[GGA-PBEsol] NTiV (P4/nmm, #129): volume = 11 Å3/atom
[SCAN+rVV10] Mn2Fe3Ni2 (C2/m), (100) surface, 4.9 Å film (remark: not the ground state; doubtful: it includes the strain energy of another functional's geometry): surface energy γ = 2.4 J m-2
[PET-OMAD-S (machine-learned potential)] O₈Si₃W (Immm, #71): bulk elastic modulus = 276 GPa
[SOGGA] ordered Cd₀.₆₂₅Zn₀.₃₇₅S₀.₃₇₅Se₀.₆₂₅ (P3m1, #156) (remark: doubtful: it includes the strain energy of another functional's geometry): ΔHf = -0.5 eV per atom
[HSE] Ag₂AuSe₄V (P4̄2m, #111): calculated bandgap energy = 1.4 eV
[r²SCAN] B₄CrTa (P6/mmm, #191), Cu_Cr, site fraction 1/4 (remark: doubtful): substitution energy = 2.0 eV
[r²SCAN] CoIr₂Sc₃ (010) surface (Cmmm, #65), film 13.4 angstroms in thickness: net magnetization = 0.1 μ_B/atom
[r²SCAN] Pt₃Sn₂ (Cmcm, #63), neutral Hᵢ, Pt-rich limit, 30-atom supercell: defect formation energy = 0.7 eV
[vdW-DF2] La2TiRh4Si3 (C222), Ge substituting for Si (5-fold site), 1 in 9: DOS within ~0.4 eV of EF = 0.719 states/eV per atom
[GGA-PBEsol] Ge₅Si₇ (P4̄m2, #115), Sn_Si (site 1 of 4), site fraction 1/28: substitution energy = 0.4 eV
[r²SCAN] Ta3Pt4, (110) film, about 7 Å thick, with Ti for the outermost Ta: DOS within ~0.2 eV of EF = 0.512 states/eV per atom
[HSE] LaMg₈Zn₄ (I4/mmm, #139), neutral V_Mg (12-fold site), periodic cell with 52 atoms: DOS within ~0.4 eV of EF = 0.339 states/eV per atom
[MACE-MPA-0 (machine-learned potential)] AlC₂SnTi₆ (Fm3̄m, #225): ΔHf = -0.6 eV per atom
[SevenNet-0 (machine-learned potential)] CuMg₄Rh₃ (100) surface (I4/mmm, #139), film 4.4 angstroms in thickness: surface energy γ = 1.3 J m-2
[r²SCAN] Ni6V6O19Cl2 (P1), close pair (remark: doubtful): closest separation of the Cl atom pair = 2.963 Å
[MS1] AuK₃Sn₄ (Pmmn, #59): calculated largest energy gap near the Fermi level = 0.549 eV, calculated E_gap (HOMO-LUMO) = 0.549 eV
[DFT-LDA] MgNi₂P₂ (I4/mmm, #139), Fe_Ni, site fraction 1/10 (remark: doubtful: it includes the strain energy of another functional's geometry): substitution energy = -0.1 eV
[HISS] Cu₂Ti (Fd3̄m, #227), Mn_Cu, site fraction 1/16: DOS within ~0.4 eV of EF = 0.378 states/eV per atom, spin polarization near EF = -2.35 %, maximum atom-resolved spin moment = 4.418 μ_B
[DFT-LDA] GeMn₂S₄ (Fd3̄m, #227), neutral V_S, periodic cell with 28 atoms (remark: doubtful: the result may owe much to the strain of another method's geometry): net spin magnetic moment per cell = 36.53 μ_B, maximum atom-resolved spin moment = 4.446 μ_B
[r²SCAN] CuGa₃Nd₂Zn₄ (P4̄m2, #115): DOS within ~0.4 eV of EF = 0.836 states/eV per atom, spin polarization near EF = 51.59 %, maximum atom-resolved spin moment = 2.857 μ_B
[SevenNet-0 (machine-learned potential)] ZrNiGe (P63mc): volume = 16 Å3/atom
[GGA-PBEsol] Ga₃GePd₄ (R3, #146), neutral V_Ge, periodic cell with 32 atoms: DOS within ~0.4 eV of EF = 0.300 states/eV per atom
[r2SCAN+D3(BJ)] CdCN2 (I-42d): calculated bandgap energy = 2.9 eV
[GGA-PBEsol] BiSb₃Te₆ (P2₁/m, #11) (remark: without LO-TO splitting): ω_max(Γ) = 162 cm⁻¹
[HSE] ordered Zr₀.₅Ti₀.₅FeH (C2/m, #12) (remark: doubtful: the cells may be in different spin or electronic states, so their differences needn't come from the stated change): DOS within ~0.4 eV of EF = 0.341 states/eV per atom, mixing energy relative to TiFeH and ZrFeH in the Pmma structure = 181.9 meV/atom
[r2SCAN+SOC] LaP₂Rh₂ (100) surface (P4/nmm, #129), film 6.2 angstroms in thickness: DOS within ~0.2 eV of EF = 0.488 states/eV per atom
[OFR2] silver(I) chloride (110) surface (P4₂/mnm, #136), film 22.5 angstroms in thickness (remark: doubtful: the cells may differ in a second way, such as a distortion that only some of them made, so their differences needn't come from the stated change): ionization potential (IP) = 5.9 eV [experiment: AgCl (Fm-3m): ionisation energy = 7.55 eV (UPS)]
[MVS] Al₂Sc (101̄0) surface (P6₃/mmc, #194), film 13.8 angstroms in thickness: vacuum work function = 3.8 eV
[HSE] Se₃SiY₄ (100) surface (I4/mmm, #139), film 11.4 angstroms in thickness: DOS within ~0.2 eV of EF = 0.273 states/eV per atom
[r2SCAN+rVV10] Cu2NiSnO4 (P2/m), neutral O interstitial, 32-atom cell, from the pure elements: defect formation energy = -0.7 eV
[SCAN+rVV10] AlGeSc, thin (100)-oriented layer, about 8 Å thick, orientation given in the ordered crystal's axes, with thallium in place of the outermost aluminum: DOS within ~0.2 eV of EF = 0.487 states/eV per atom
[HSE] BaI₆K₂Sn (R3, #146), Cs_K (site 1 of 2), site fraction 1/6 (remark: doubtful: it includes the strain energy of another functional's geometry): substitution energy = -0.1 eV